crystal	symmetry	method	result
MnCeRbTe₃	Cmcm	r2SCAN+rVV10	mean electron effective mass 29.00 electron masses
BiY₃P₂	P3̄m1	r2SCAN+rVV10	colour CIELAB (L*) 69; colour CIELAB (a*) 1; colour CIELAB (b*) 5; colour CIELAB (C*) 5
Mg5Pd3Zn	P63/mcm	DFT (r2SCAN)	interband ε2 (0.5 eV) 136; interband ε2 (0.75 eV) 59; interband ε2 (1 eV) 27; interband ε2 (1.25 eV) 19; interband ε2 (1.5 eV) 15; interband ε2 (2 eV) 9.3
ordered Cs₀.₆Rb₀.₄H	C2/m	hybrid DFT (HSE06)	calculated least direct gap 3.31 eV; calculated band gap with spin-orbit coupling 3.26 eV
BiNaSeS	R3m	r2SCAN+rVV10	formation energy -0.87 eV per atom
AgGa2Al6	C2/c	DFT (r2SCAN)	formation energy 0.13 eV per atom
CuRb₄Sb₂Cl₁₂	C2/m	r2SCAN+U+rVV10	formation energy -1.54 eV per atom
AuPd₄Ba₇	Cm	DFT (r2SCAN)	plasma frequency 2.05 eV; rms Fermi velocity 3.30 ×10⁵ m/s; resistivity times mean free path 42.0 ×10⁻¹⁶ Ω m²; lowest plasma frequency 1.77 eV; highest plasma frequency 2.40 eV; resistivity times mean free path along best axis 31.9 ×10⁻¹⁶ Ω m²
AcMoO3	Imma	hybrid DFT (HSE06)	calculated band gap 2.86 eV
C₂H₂K₂N₈O₅	Pnna	r2SCAN+rVV10 shifted to the HSE06 gap	refractive index at long wavelengths 1.85; electronic permittivity 3.43; refractive index at 589 nm 1.97; birefringence at long wavelengths 0.097; birefringence at 589 nm 0.138; onset of direct absorption at 1 per μm 2.56 eV
wolframite-type MoMnO₄	-	r2SCAN+U	quadrupole coupling size (Mo) 4.56 MHz; highest NQR line (Mo) 1.22 MHz
La5GaTe8	I-4	r2SCAN+rVV10	energy above hull 31 meV/atom; cohesive energy 4.84 eV/atom; density 6.57 g/cm³; formation energy with spin-orbit coupling -1.675 eV/atom